Calculated properties

## ZnO, In_Zn-Vac_Zn, charge +1, spin 1, about Cs symmetry, nucleus: In with 4 O at 1.99 to 2.14 Å, part of the defect, 4.57 Å from the atom with the most spin
HSE06 results
remark: the sign means little, as η is near 1
¹¹⁵In nuclear quadrupole coupling constant: 229 MHz
electric field gradient asymmetry parameter: 0.93

## cubic In₂O₃, Sc_In defect, charge +1, spin 1/2, on the In site with 6 O at a mean 2.19 Å, about C1 symmetry, nucleus: In with 6 O at 2.12 to 2.21 Å, 2.21 Å from the atom with the most spin
PBEsol on HSE06 geometries results
¹¹⁵In nuclear quadrupole coupling constant: -93.6 MHz
Voronoi spin population of the atom: -0.005 electrons

## InGaZnO₄ (P2/m), Hf_In-Oᵢ, Ga and Zn ordered in rows, charge 0, spin 1/2, on the In site with 6 O at a mean 2.19 Å, about Cs symmetry, nucleus: In with 6 O at 2.09 to 2.25 Å, 4.45 Å from the atom with the most spin, mean of 2 alike
HSE06 results
remark: this charge is never the stable one
¹¹⁵In nuclear quadrupole coupling constant: 229 MHz
electric field gradient asymmetry parameter: 0.73
Voronoi spin population of the atom: 0.002 electrons
local p-channel spin population (PAW-sphere projection): 0.001 electrons
d-orbital spin population in the atom's PAW sphere: 0.001 electrons

## monoclinic HfO₂, In_Hf defect, charge 0, spin 1/2, about C1 symmetry, nucleus: In with 7 O at 2.09 to 2.49 Å, part of the defect, 2.49 Å from the atom with the most spin
PBEsol on HSE06 geometries results
remark: a lower, rearranged state exists
¹¹⁵In nuclear quadrupole coupling constant: 151 MHz
Voronoi spin population of the atom: 0.003 electrons